Computed values

- Bi3LiO4I2 (Amm2): r2SCAN meta-GGA net magnetization 0.00 μB per atom
- CrO3 (P3121): r²SCAN+rVV10 net magnetization 0.00 μB per atom
- antiperovskite Mg3AsN (Pm-3m): r2SCAN meta-GGA net magnetization 0.00 μB per atom
- AuNaTe2 (P4/mbm): r²SCAN+rVV10 net magnetization 0.00 μB per atom